* ZrSiN2 (space group Pmmn, orthorhombic): LDA average volume per atom 10 A^3/atom
* CdCu2SiSe4 (space group I-4, tetragonal): PBEsol unit-cell parameter a 5.607 Å, cell length c 11.24 Å, ρ 5.482 g/cc, average nearest-neighbor distance 2.379 Å, minimum first-shell distance around Cu 2.381 Å, d_max from Cu to its first coordination shell 2.423 Å
* W4S3Se5 (space group P3m1, trigonal), ordering with P3m1 symmetry, 30% of pairs unlike: PBE+D3(BJ) unit-cell parameter a 3.231 Å, cell length c 25.06 Å, ρ 8.985 g/cc, average nearest-neighbor distance 2.473 Å
* GaInN2 (space group Pmn2_1, orthorhombic), (001) plane strained biaxially by +2%, remaining dimensions unchanged: PET-OMat-S (machine-learned potential) total energy per atom referenced to zero strain 11.40 meV per atom, average in-plane normal stress (+ tensile, − compressive) 6.298 GPa